When tetragonal AgTiZr2N (P4/mmm, No. 123) is calculated with r2SCAN, the mean atomic volume is 17 A^3/atom.